Calculations on Ti<sub>4</sub>ZnInP<sub>2</sub> (titanium zinc indium phosphide) (No. 187) with PBEsol yield a K<sub>0</sub> of 108 GPa.

With TPSSh, we obtain for SrHfO<sub>3</sub> (strontium hafnate) (No. 148) (+2% biaxial strain parallel to (0001)) a calculated band gap E<sub>g</sub> of 5.47 eV. In the lab, unstrained SrHfO3 (cubic perovskite, Pm-3m) shows a band gap of 6.1 eV.

With LDA, we obtain for Mg4GeSe5 (I4/m) (+1% biaxial strain in the (001) plane) a volume per atom of 20.4 Å³/atom.

With SevenNet-0 (machine-learned potential), we obtain for BeHgCdO<sub>3</sub> (beryllium mercury cadmium oxide) (No. 44) a ΔH<sub>f</sub> of -1.16 eV atom⁻¹.

Calculations on Si<sub>3</sub>As<sub>4</sub> (No. 176) with r2SCAN yield a ΔH<sub>f</sub> of 0.18 eV atom⁻¹.

Calculations on Zn<sub>5</sub>SSe<sub>2</sub>Te<sub>2</sub> (No. 107) with HSE06 yield an electronic DOS in a window of about ±0.2 eV centered on the Fermi energy of 0.130 states/eV per atom.

With BLYP+D3(BJ), we obtain for GaSF (R3m) a volume per atom of 19.2 Å³/atom.

With HSE12s, we obtain for monoclinic CdCu2GeSSe3 (Cm, no. 8) (at 2 GPa) a calculated band gap E<sub>g</sub> of 1.33 eV.

With r2SCAN, we obtain for the Zr-Au-Sn compound Zr<sub>6</sub>AuSn (No. 200) a volume per atom of 21.5 Å³/atom.

With rVV10, we obtain for Sr<sub>2</sub>KTl<sub>3</sub>O<sub>4</sub> (strontium potassium thallium oxide) (No. 8) a K<sub>0</sub> of 37 GPa.

Calculations on MnO (manganese(II) oxide) (No. 36) (-1% biaxial strain parallel to (001)) with LDA+U yield a largest atomic spin magnetic moment of 4.447 Bohr magnetons, a strain energy per atom of 1.122 meV atom⁻¹ and a mean in-plane normal stress in the tension-positive convention of -1.300 GPa. In experiments on unstrained MnO (Fm-3m), the ordered moment is 4.79 μB (for Mn).

With HISS, we obtain for MgHgZnTe<sub>3</sub> (magnesium mercury zinc telluride) (No. 8) a calculated smallest direct gap of 2.009 eV and a direction-averaged hole mass m<sub>h</sub> (harmonic mean) of 0.287 m₀.